First-principles data

Within r2SCAN+rVV10, a film of cubic Ar(100) on tetragonal Ag$_2$ZnSnS$_4$(001) is found to have a work of separation of 0.158 J/m², a shortest distance across of 3.31 Å and an interface dipole of -0.257 eV. a film of hexagonal Nd(0001) on orthorhombic CrB$_4$(001) was studied in r2SCAN+rVV10, where its work of separation equals 3.47 J/m², its shortest distance across equals 2.52 Å and its contact potential equals -1.43 eV. a film of cubic AgBr(100) on cubic BaO(100), lattice match 2 was studied in r2SCAN+rVV10, where its work of separation equals 0.686 J/m², its shortest distance across equals 2.08 Å and its interface dipole equals 1.88 eV. a film of hexagonal WC(10$\bar{1}$0) on rhombohedral BaGeF$_6$(11$\bar{2}$0) was studied in r2SCAN+rVV10 (remark: this method failed a lab check: work of separation), where its work of separation equals 0.342 J/m². Within r2SCAN+rVV10, CoNiTe$_4$ in bilayer form (remark: this method failed a lab check: work of separation) is found to have a work of separation of 0.707 J/m². a film of hexagonal Zr$_3$Al$_3$C$_5$(0001) on cubic TaN(100) was studied in r2SCAN+rVV10, where its work of separation equals 2.07 J/m², its shortest distance across equals 1.90 Å and its contact potential equals -0.284 eV. Within r2SCAN+rVV10, a film of monoclinic Sc$_2$Si$_2$O$_7$(110) on monoclinic ZrO$_2$(110) is found to have a work of separation of 1.84 J/m², a shortest distance across of 2.04 Å and an interface dipole of 1.14 eV. Within r2SCAN+rVV10, a film of orthorhombic Gd$_3$GaO$_6$(110) on hexagonal MgTe(11$\bar{2}$0) is found to have a work of separation of 0.889 J/m², a shortest distance across of 1.95 Å and an interface dipole of -1.71 eV. a film of rhombohedral HgIn(11$\bar{2}$0) on hexagonal Ti$_2$InN(0001), lattice match 3 was studied in r2SCAN+rVV10, where its work of separation equals 3.24 J/m², its shortest distance across equals 2.85 Å and its contact potential equals -0.847 eV. a film of monoclinic Al$_2$O$_3$(100) on tetragonal CuGaTe$_2$(103) was studied in r2SCAN+rVV10, where its work of separation equals 0.308 J/m², its shortest distance across equals 2.03 Å and its interface dipole equals -0.341 eV. a film of orthorhombic P$_2$O$_5$(100) on trigonal SiO$_2$(01$\bar{1}$1) was studied in r2SCAN+rVV10, where its work of separation equals 0.546 J/m², its shortest distance across equals 1.57 Å and its interface dipole equals 0.686 eV. Within r2SCAN+rVV10, a film of tetragonal BaAl$_2$Te$_4$(100) on tetragonal HfSiO$_4$(101) is found to have a work of separation of 0.635 J/m², a shortest distance across of 2.65 Å and an interface dipole of 1.37 eV.